{"formula": "HfCuF6", "sg": "P-3", "xc": "HSE06", "calculated band gap Eg [eV]": 1.9}
{"formula": "ordered Nb2W2.5Mo0.5", "sg": "P4/mmm", "xc": "WC", "calculated band gap Eg [eV]": 0.0}
{"formula": "ordered PbSe0.75Te0.25", "sg": "Pmmm", "xc": "vdW-DF3-opt1", "remark": "doubtful: the gap is so narrow that the bands may be crossed or inverted", "calculated band gap Eg [eV]": 0.1}
{"formula": "Pd2Pt4Ge3", "sg": "Amm2", "xc": "LDA", "calculated band gap Eg [eV]": 0.0}
{"formula": "Ti8Fe6IrPt", "sg": "I4/mmm", "case": "(110) biaxial strain, ε = -3%", "xc": "v2-sregTM", "calculated band gap Eg [eV]": 0.0}
{"formula": "W2S3", "sg": "P2_1/m", "xc": "PBEsol", "calculated band gap Eg [eV]": 0.0}
{"formula": "Sc3RuGa2Zn3", "sg": "P-62m", "xc": "HSE06", "calculated band gap Eg [eV]": 0.0}
{"formula": "NiS2", "sg": "P6_3mc", "case": "ε_[11-20] = -3.6%, uniaxial", "xc": "LDA", "calculated band gap Eg [eV]": 0.0, "experiment": "unstrained NiS2 (pyrite, Pa-3): band gap 0.3 eV"}
{"formula": "Ge-III", "xc": "HSE06", "calculated band gap Eg [eV]": 1.0}
{"formula": "Ga3Al4P6Sb", "sg": "R3m", "xc": "HSE06", "calculated band gap Eg [eV]": 0.5}
{"formula": "bcc Sn", "sg": "Im-3m", "xc": "HSE06", "calculated band gap Eg [eV]": 0.0, "experiment": "Sn (α (gray tin), Fd-3m): band gap 0.0 eV (zero-gap)"}
{"formula": "Ti3Cu4", "sg": "I4/mmm", "xc": "PBEsol+DMFT", "calculated band gap Eg [eV]": 0.0}
{"formula": "Y2CoPt", "sg": "P4/mmm", "case": "constrained to the Y2CoNi lattice", "xc": "r2SCAN", "calculated band gap Eg [eV]": 0.0}
{"formula": "C28H30O2S2", "sg": "P-1", "case": "at a pressure of 3 GPa", "xc": "r2SCAN+D3(BJ)", "calculated band gap Eg [eV]": 0.5}
{"formula": "Cd3SbBr3", "sg": "Pm-3m", "case": "-3.6% equibiaxial strain in (111), other strain components zero", "xc": "r2SCAN", "calculated band gap Eg [eV]": 0.0}
{"formula": "Bi2Si3O9", "sg": "P6_3/m", "case": "ε_[1-100] = -1.2%, uniaxial", "xc": "HSE06", "calculated band gap Eg [eV]": 5.0}
{"formula": "WRuNi2Ge2", "sg": "P4mm", "xc": "HSE06", "calculated band gap Eg [eV]": 0.0}
{"formula": "PbGe3SSe3", "sg": "Cm", "xc": "HSE06", "calculated band gap Eg [eV]": 0.8}
{"formula": "Mg2Be2ZnTe5", "sg": "R3m", "case": "at a pressure of 0.5 GPa", "xc": "PBEsol", "calculated band gap Eg [eV]": 0.0}
{"formula": "MnTiSb2", "sg": "P-3m1", "case": "up-up-down spin configuration", "xc": "BLYP+SOC", "calculated band gap Eg [eV]": 0.0}
{"formula": "Na2LiSbSe4", "sg": "I-4", "case": "constrained to the Na2LiPSe4 lattice", "xc": "r2SCAN", "calculated band gap Eg [eV]": 1.6}
{"formula": "γ-MnS", "sg": "P63mc", "case": "at 6 GPa", "xc": "r2SCAN", "remark": "not the ground state", "calculated band gap Eg [eV]": 0.0}
{"formula": "CaMgAl2O5", "sg": "Cm", "xc": "HSE06", "calculated band gap Eg [eV]": 4.8}
{"formula": "ordered Cs0.75Na0.25Se", "sg": "Immm", "case": "constrained to the Cs3NaTe4 lattice", "xc": "HSE06", "calculated band gap Eg [eV]": 1.6}